{"formula": "CH3CH2I on Ir(111) with 1.9 preadsorbed MeCp ligands per nm²", "case": "slab cell with a surface area of 1.61 nm²", "xc": "RPBE//rev-vdW-DF2", "remark": "the same calculation in rev-vdW-DF2 missed its lab check on clean surfaces; the clean surface's cell may differ in width", "weakening of adsorption relative to the clean surface (positive if weaker) [eV]": 0.39}
{"formula": "RuCl2(CO)3 adsorbed on Ru(0001) precovered with 23.6 B per nm²", "case": "1.02 nm² cell", "xc": "optB88-vdW//rev-vdW-DF2", "remark": "the same calculation in rev-vdW-DF2 missed its lab check on clean surfaces; the surface itself rearranges; an adsorbed state may be short-lived; it may split as it lands; the layer has a lower arrangement that the search missed; the search may have missed a lower arrangement of the layer", "weakening of adsorption relative to the clean surface (positive if weaker) [eV]": 2.14}
{"formula": "CH2OH adsorbed on Rh(111) precovered with 1.3 acac per nm²", "case": "1.57 nm² cell, acac: acetylacetonate", "xc": "optB88-vdW//rev-vdW-DF2", "remark": "the same calculation in rev-vdW-DF2 missed its lab check on clean surfaces; the clean surface's cell may differ in width", "weakening of adsorption relative to the clean surface (positive if weaker) [eV]": -0.06}